Crystal  Case  Theory  Remark  Result
Ti(N(CH3)2)4 adsorbed on Si-terminated C54-TiSi2(111) precovered with 13.2 H per nm²  1.82 nm² cell  rev-vdW-DF2  the surface itself rearranges; the layer rearranges into a lower form than its reference; the layer has a lower arrangement that the search missed; the search may have missed a lower arrangement of the layer; may include a further rebuilding of the surface  shortest N–Si bond length between adsorbate and surface 1.93 Å; longest Ti–N bond in the adsorbed species 2.20 Å; longest C–N bond in the adsorbed species 1.49 Å
atomic N adsorbed on Ru/Si-terminated CsCl-type RuSi(110) precovered with 14.4 Si per nm²  slab cell with a surface area of 0.97 nm²  rev-vdW-DF2  the surface itself rearranges  shortest N–Si bond length between adsorbate and surface 1.78 Å
SiH2(NHtBu)2 adsorbed on bare β-Si3N4(0001)  coverage 0.67 per nm², intact  r2SCAN+rVV10  partly dissociated, with a bond stretched by over 18%; the surface is metastable, as it has a lower form; at best metastable, as a reacted form is lower in r2SCAN+rVV10  shortest bond from adsorbate N to surface Si 1.74 Å; shortest bond from adsorbate Si to surface N 1.75 Å; shortest H-bond donated by the adsorbate (N–H···N, H···acceptor distance) 1.81 Å; largest-magnitude change in Si-N bond length on adsorption (signed) 0.446 Å; largest-magnitude change in C-N bond length on adsorption (signed) 0.092 Å; largest-magnitude change in N-H bond length on adsorption (signed) 0.029 Å